Calculated properties

At the PBE level, RuPtNi2 [R-3m] (remark: doubtful: it includes the strain energy of another functional's geometry) shows a formation energy per atom of 0.06 eV atom⁻¹.

As measured, TaAl (phase not stated) has a formation enthalpy of -19.2 kcal/mol (298 K). According to PBE, TaAl [Pm-3m] (remark: doubtful: it includes the strain energy of another functional's geometry) has a formation energy per atom of 0.09 eV atom⁻¹.

At the rev-vdW-DF2 level, PSN [Pmm2] shows a formation energy per atom of -2.51 eV atom⁻¹.

According to PET-OMat-S (machine-learned potential), MnPd2Ni [Pmm2] has a formation energy per atom of -0.11 eV atom⁻¹.

According to PBE, Sb2PAs [R3m] has a formation energy per atom of 0.19 eV atom⁻¹.

According to r²SCAN, Pb2Si3 [C2/m] has a formation energy per atom of 0.30 eV atom⁻¹.

According to r²SCAN, Bi2FeAlO6 [P4/mmm] (remark: doubtful) has a formation energy per atom of -1.69 eV atom⁻¹.

At the LDA level, tetragonal perovskite PbVO3 (FM ordering) (remark: doubtful: it includes the strain energy of another functional's geometry) shows a formation energy per atom of -2.07 eV atom⁻¹.

At the PW91 level, Cd5HgTe6 [C2/m] (remark: doubtful: it includes the strain energy of another functional's geometry) shows a formation energy per atom of -0.25 eV atom⁻¹.

According to r²SCAN, Rb2Li2AsBr [R3m] (remark: doubtful: it includes the strain energy of another functional's geometry) has a formation energy per atom of -0.82 eV atom⁻¹.

At the PBE level, SrAg4Sb2 [R-3m] shows a formation energy per atom of -0.31 eV atom⁻¹.

According to PBE, PbAl2SnO6 [P4/mmm] has a formation energy per atom of -1.81 eV atom⁻¹.